| crystal | space group | method | G [GPa] | Young's modulus of elasticity [GPa] |
|---|---|---|---|---|
| cubic calcium gadolinium nitride (CaGd3N4) | Pm-3m | r2SCAN meta-GGA | 89 | 221 |